Calculated properties

a-InGaO (In:Ga = 1:5), Ga atom (bonded to 5 O; to 4 O without the defect; 3.36 Å from the defect) at an O vacancy holding one H (charge +1; as H on metal; the missing O was bonded to 3 Ga; nearest metals Ga at 1.8 Å, Ga at 2.0 Å, Ga at 2.1 Å, Ga at 3.1 Å and Ga at 3.6 Å) by LAK on r2SCAN geometries (remark: such values missed their lab check; a learned potential made the glass) -> nuclear quadrupole coupling constant C_Q of ⁷¹Ga -21.8 MHz
reaction Al(CH3)3* → Al(CH3)2* + CH3* on Al-terminated Al3Ta(110) precovered with 3.6 N(CH3)2 per nm², surface cell area 1.4 nm² by harmonic transition-state theory on optB88-vdW//rev-vdW-DF2 (remark: the same calculation in rev-vdW-DF2 missed its lab check on clean surfaces' barriers; it may split as it lands; the saddle has no imaginary mode on a rigid slab; the layer rearranges into a higher form than its reference, and a lower one may exist; the barrier may be too low, as DFT didn't follow the whole path; the saddle is mainly another motion than the bond's breaking) -> log10(k_f/s⁻¹) at 200 °C 0.5, log10(k_f/s⁻¹) at 300 °C 2.1, log10(k_f/s⁻¹) at 400 °C 3.2
Si(100)-(2×1) with two H atoms per dimer, one at each end, Cl atom (in Cl4HMo; bonded to Mo; 2.3 Å above the adsorbate-free surface's top heavy atom; one of 3 alike) of reacted MoOCl4 (split into Cl4Mo (on H) and O (on Si)), surface concentration Γ = 0.85 nm⁻² by r2SCAN ΔSCF on r2SCAN+rVV10 geometries (remark: not checked against measurements; other products may be lower) -> Cl 2p3/2 core-electron binding energy shift (ΔCEBE) relative to Cl bound to Mo in an isolated MoOCl4 molecule -2.02 eV, initial-state contribution to the Cl 2p3/2 core-level shift relative to Cl bonded to Mo in gas-phase MoOCl4 -0.68 eV, final-state relaxation contribution to the Cl 2p3/2 chemical shift from chlorine bonded to molybdenum in the free MoOCl4 molecule -1.34 eV
TiAl3 in #139, Cr diffusing by the vacancy mechanism, from substitutional Cr on the Al sublattice plus an Al vacancy, the most stable pair having Cr on an Ti site by RPBE on r2SCAN geometries (remark: not checked against measurements; an upper bound; activation energies built on it missed their lab check) -> barrier to migration parallel to the (001) plane 1.07 eV, upper bound on the 3D migration barrier 1.42 eV, energy of the highest solute–vacancy exchange transition state above the lowest-energy solute–vacancy pair 0.82 eV
hexagonal La2O3, Si-vacancy pair (Si_La–v_La), charge -1, spin 1/2, about C1 symmetry, nucleus: La with 7 O at 2.35 to 2.99 Å, 4.15 Å from the atom with the most spin by PBEsol on HSE06 geometries (remark: this charge is never the stable one; the isotropic part lacks core polarization) -> ¹³⁹La isotropic hyperfine coupling constant -1.30 MHz, ¹³⁹La dipolar hyperfine term A_dip (A∥ = A_iso + 2A_dip) 4.50 MHz
entrance-channel complex of the gas-phase Si(OCH3)4 + Cl → Si(OCH2)(OCH3)3 + HCl abstraction, spin multiplicity 2 by ωB97X-D3(BJ) -> length of the C–H bond that is cleaved in the reaction 1.10 angstrom, bond order (Mayer) of the C–H bond broken on going from reactants to products 0.97, separation of the chlorine and hydrogen atoms between which the reaction forms a bond 3.04 angstrom, bond order (Mayer) of the Cl–H bond formed on going from reactants to products 0.00
pristine anatase TiO2(101), ordered monolayer of the phosphonic acid C12H24F3O3P (R-PO(OH)2 → RPO3H* + H*, R = 12,12,12-trifluorododecyl, H* on a surface anion), 3.45 molecules/nm², 2 per cell by r2SCAN+rVV10 on rev-vdW-DF2 geometries (remark: not checked against measurements) -> reaction energy per molecule relative to the uncoated surface and gas-phase molecules (negative = favorable) -3.33 eV
Si2H6-adsorbed hydroxylated bixbyite In2O3 (111) surface, 3.4 bridging OH groups/nm², molecular adsorption, coverage 0.56 nm⁻² by r2SCAN+rVV10 (remark: not checked against measurements; at best metastable, as a reacted form is lower in r2SCAN+rVV10; a bond of the surface opens) -> adsorption energy, negative when adsorption is favourable -0.79 eV
TiN(111), with a full layer of O in the places of the next N, and H on one O in three, C atom (in C2H5Zn; bonded to 3 H and C) of the adsorbed product of the step O-H* + ZnEt2 → O-ZnEt* + C2H6, coverage 1.08 per nm² by PBEsol ΔSCF on r2SCAN+rVV10 geometries (remark: its lab check passed, but had no case like this; an idealized termination; the product may have lower forms; the hole is probably overscreened in this small cell) -> C 1s core-level binding energy relative to E_F (calibrated against one experimental peak) 285.61 eV
amorphous indium gallium zinc oxide with an atomic ratio of In:Ga:Zn = 3:2:1, O atom (bonded to 2 In and 1 Ga; 3.78 Å from the defect) at an O vacancy holding two H (charge 0; as two H on metals; the missing O was bonded to 2 In, 1 Ga and 1 Zn; nearest metals Zn at 1.7 Å, Ga at 2.0 Å, In at 2.8 Å, In at 2.8 Å and In at 3.2 Å) by HSE06 on r2SCAN geometries (remark: such values missed their lab check; a learned potential made the glass; includes a lasting rearrangement of the glass) -> ¹⁷O C_Q 3.88 MHz
gaseous La(NCO)3, name: tris(isocyanato)lanthanum by r2SCAN-D4//ωB97X-D3(BJ) (remark: not checked against measurements) -> vertical ionization potential 9.45 eV, ionization energy (adiabatic) 9.27 eV, EA_v 1.52 eV, EA_ad 1.61 eV, vertical photodetachment energy of the anion 1.84 eV
zinc-blende GaP, S-Zn pair (S_P–Zn_Ga), charge 0, atom: P with 1 Zn at 2.33 Å and 3 Ga at 2.33 to 2.35 Å, 2.3 Å from the defect by PBEsol ΔSCF on r2SCAN geometries (remark: such values missed their lab check, which had only other elements; one k-point can split like atoms by about 0.3 eV) -> change in phosphorus 2p binding energy from its perfect-crystal value -0.27 eV